- Ge at the Σ9 (221)[1-10] symmetric tilt grain boundary in fcc Cu, one solute atom per 0.77 nm²: r²SCAN (remark: not checked against measurements) surface segregation energy from a substitutional site in bulk Cu, solute at its most stable site on either fracture surface (negative if bound) -0.90 eV
- ruthenium at the coincidence-lattice interface of copper (111) with the titanium-terminated (111) face of TiN, 0.66 nm² of interface per solute atom, surface cell ratio 4:3, relative rotation 30°, residual TiN strain -2.4% / -2.4%: r²SCAN (remark: not checked against measurements; an idealized interface, with no sites tried inside the TiN; the conductor would break within itself first) E_seg,FS (solute, bulk Cu substitutional site to Cu fracture surface, negative if bound) 0.14 eV